Calculated properties

According to B3LYP-D4/C-PCM, the second transition state in the aqueous cleavage of the Si-P bond of Si(OH)3-PH2 (a cluster model of phosphorus-doped silicon) by HF (3 further explicit waters, etchant at 1 mol/L, associative path; at this point: Si-P breaks and H transfer) has an internuclear distance of the scissile Si–P bond to the leaving group of 2.418 Å and an imaginary-mode frequency ν_i (magnitude) of 1100 cm⁻¹.